{"compound": "LiCoPdF6", "space_group": "P42nm, #102", "method": "r2SCAN+U", "hole effective mass in the ab plane [mₑ]": 3.7}
{"compound": "Sr2HfTe4", "space_group": "Pbam, #55", "method": "r2SCAN+rVV10", "m*h,b [mₑ]": 0.36, "hole eff. mass (c direction) [mₑ]": 0.45, "a-axis hole mass mh,a [mₑ]": 0.88}
{"compound": "Ba2Fe2P2N", "space_group": "C2/m", "method": "r2SCAN meta-GGA", "hole eff. mass (11° from bc-plane normal) [mₑ]": 1.5, "m*h,b [mₑ]": 2.2, "effective hole mass along a direction tilted 11° from the c axis [mₑ]": 3.5}
{"compound": "Sr2GeO4", "space_group": "P21/m, #11", "method": "r2SCAN meta-GGA", "m*h,b [mₑ]": 1.2, "[101] hole mass [mₑ]": 6.1}
{"compound": "ordered Rb0.5Na1.5AuSb", "space_group": "Pm, #6", "method": "r2SCAN+rVV10", "effective hole mass along a direction tilted 2° from the c axis [mₑ]": 0.80, "m*h,b [mₑ]": 0.88, "hole eff. mass (2° from bc-plane normal) [mₑ]": 3.8}
{"compound": "Hf2MoO4(PO4)2", "space_group": "Pbcn", "method": "r2SCAN meta-GGA", "m*h,b [mₑ]": 10, "a-axis hole mass mh,a [mₑ]": 10, "hole eff. mass (c direction) [mₑ]": 25}
{"compound": "GaGeS3", "space_group": "C2/m", "method": "r2SCAN+rVV10", "m*h,b [mₑ]": 0.65, "a-axis hole mass mh,a [mₑ]": 0.67, "out-of-plane hole effective mass (⊥ ab) [mₑ]": 2.1}
{"compound": "Li2AcReN4", "space_group": "Pmn21, #31", "method": "r2SCAN meta-GGA", "a-axis hole mass mh,a [mₑ]": 0.94, "m*h,b [mₑ]": 1.1, "hole eff. mass (c direction) [mₑ]": 6.2}